- ordered BaS0.5Te0.5 in R-3m, #166: r²SCAN lowest zone-center optical phonon frequency (negative if imaginary) 70.36 1/cm, mean κ_lat (T = 300 K) 2.929 W m-1 K-1, lattice thermal conductivity perpendicular to the c axis at 300 K 2.748 W m-1 K-1, lattice contribution to the c-axis thermal conductivity at 300 K 3.289 W m-1 K-1, κl,avg (300 K, no isotope scattering) 2.956 W m-1 K-1
- Sn3CGe2 in I-4m2: LDA lowest zone-center optical phonon frequency (negative if imaginary) 52.04 1/cm
- C1 Si3 in P-6m2, #187: MEAM (force field) lowest zone-center optical phonon frequency (negative if imaginary) 93.61 1/cm
- Ti4W in I4/m: HSE lowest zone-center optical phonon frequency (negative if imaginary) 62.72 1/cm
- Mo1 S3 in Imma, #74, +2% (001) biaxial strain, out-of-plane dimension fixed: r²SCAN lowest zone-center optical phonon frequency (negative if imaginary) -160.3 1/cm
- MgCdZn2Se4 in Pmm2: PET-OMat-S (machine-learned potential) lowest zone-center optical phonon frequency (negative if imaginary) 42.97 1/cm, mean κ_lat (T = 300 K) 6.356 W m-1 K-1, κl,avg (300 K, no isotope scattering) 6.563 W m-1 K-1
- Bi1 In2 S6 Sb1 in Pmn2_1, #31: PET-OMAD-S (machine-learned potential) lowest zone-center optical phonon frequency (negative if imaginary) 24.19 1/cm
- Br1 I1 in P2_1/c, #14, at a pressure of 4 GPa: BEEF-vdW lowest zone-center optical phonon frequency (negative if imaginary) 24.98 1/cm
- O6 Sr5 Zn1 in C2/m, #12: rigid-ion Morse (force field) lowest zone-center optical phonon frequency (negative if imaginary) -103.0 1/cm
- Cl6 Na1 Rb1 Te1 in P312, #149, uniaxial strain ∥ [1-100]: -2.4%: r²SCAN lowest zone-center optical phonon frequency (negative if imaginary) 21.44 1/cm, relative permittivity εr (electronic contribution, averaged over directions) 2.771, orientationally averaged refractive index in the long-wavelength limit 1.665
- pyrite-type MgO2, uniaxial strain ∥ [001]: +3%: AM05 lowest zone-center optical phonon frequency (negative if imaginary) 212.5 1/cm
- Ga1 Mo1 Nb1 Sc1 in P4mm, #99, biaxial ε∥ = +1%, (110) plane: r²SCAN lowest zone-center optical phonon frequency (negative if imaginary) 106.0 1/cm
- At6 H3 La1 Sc2 in Cm, #8: rVV10 lowest zone-center optical phonon frequency (negative if imaginary) 48.79 1/cm
- Ga5N3As2 in R3m: GGA-PBEsol lowest zone-center optical phonon frequency (negative if imaginary) 43.44 1/cm
- Al1 Ir1 Mn1 Ta1 in F-43m, #216: r²SCAN lowest zone-center optical phonon frequency (negative if imaginary) 174.2 1/cm
- As3 Li1 Ti2 in P-4m2, #115: HSE lowest zone-center optical phonon frequency (negative if imaginary) 87.46 1/cm